{"formula": "reaction Ir(C2H4)2(acac)* → Ir(C2H4)(acac)* + C2H4* on Ir(100)", "case": "acac: acetylacetonate", "xc": "rev-vdW-DF2", "remark": "this method missed its lab check; it probably has a faster way to split", "activation energy from the adsorbed reactant [eV]": 0.16, "transition-state energy referenced to the vapor-phase reactant [eV]": -3.43}
{"formula": "reaction RhCp(CO)2* → RhCp(CO)* + CO* on Rh(111) precovered with 7.6 CO per nm²", "case": "periodic surface cell of 1.57 square nanometres", "xc": "RPBE//rev-vdW-DF2", "activation energy from the adsorbed reactant [eV]": 0.03, "transition-state energy referenced to the vapor-phase reactant [eV]": -0.03, "transition-state energy relative to that on the clean surface, both referenced to the gas phase [eV]": 1.35}